1. interstitial N at the coincidence interface of Al3Sc(111) with Ru(0001), most stable site, one solute atom per 0.87 nm², matched at 3:13 surface cells, rotated by 16.1°, Ru strained by 2.7% and 2.7%: r²SCAN (remark: an idealized interface, with no sites tried inside the Ru) shortest N–Al interatomic distance involving the solute 1.98 Å, shortest N–Sc interatomic distance involving the solute 2.16 Å, Bader charge of the N solute -2.65 e, Voronoi volume of the N solute 8.9 Å³